Simulation summary

| Compound | Symmetry | Case | Theory | Remark | Substitution energy E_sub [eV] |
|---|---|---|---|---|---|
| A15 V₃Al | - | Ga_Al defect, 1 in 8 | r2SCAN+rVV10 | doubtful: it includes the strain energy of another functional's geometry | -0.30 |
| LaAu | Cmcm, No. 63 | Ag_Au defect, under -0.5% of biaxial strain in the (001) plane, 1 in 12 | r²SCAN | - | 1.28 |
| α-Mg3Bi2 | P-3m1 | Sb substituting for Mg (6-fold site), 1 in 18 | PET-MAD-S 1.6 (machine-learned potential) | - | 1.71 |
| C11b tungsten silicide | - | Ga_Si defect, 1 in 18 | GGA-PBE | - | 0.59 |
| defect chalcopyrite ZnGa2Te4 | I-4 | Cd substituting for Ga (site 1 of 2), 1 in 10 | PET-OMAD-S (machine-learned potential) | - | 0.31 |
| HfZr₂TaS₈ | - | Y_Zr defect (site 1 of 2) in a sheet, 1 in 4 | r²SCAN | - | -0.81 |
| Ge₃Si₅ | P1, No. 1 | Bi_Ge defect (site 1 of 3), 1 in 12 | GGA-PBE | - | 1.49 |
| CoNiCu₄ | R-3m, No. 166 | Pt_Ni defect, 1 in 4 | GGA-PBEsol | - | -0.36 |
| Mo₂SeTe₃ | P3m1, No. 156 | As_Se defect, 1 in 4 | PBE+D3(BJ) | - | 1.07 |
| CdHg5S5Se | P3m1 | P substituting for S (site 3 of 5), 1 in 15 | GGA-PBE | doubtful: it includes the strain energy of another functional's geometry | 1.42 |
| YCo₂B₂ | I4/mmm, No. 139 | Pd_Co defect, 1 in 10 | GGA-PBEsol | - | 0.79 |
| W₄SSe₇ | P3m1, No. 156 | Ta_W defect (site 3 of 4), 1 in 12 | PBE+D3(BJ) | - | -0.86 |
| Mo₄S₃Se₅ | P3m1, No. 156 | Sc_Mo defect (site 2 of 4), 1 in 12 | GGA-PBEsol | doubtful: it includes the strain energy of another functional's geometry | -0.07 |
| RbReO4 | C2/c | Tc substituting for Re, 1 in 4 | rev-vdW-DF2 | - | 1.52 |
| H₆AlO₄Cl | C2/c, No. 15 | I_Cl defect, 1 in 4 | MACE-MPA-0 (machine-learned potential) | - | 1.14 |
| half-Heusler lithium zinc phosphide | - | Mg_Li defect, 1 in 16 | PET-OMat-S (machine-learned potential) | - | 0.82 |